Simulation summary

At the PBE0+D3(BJ)-ATM level, AlAs2Ga2Sb (P3m1) shows a calculated band gap of 1.3 eV.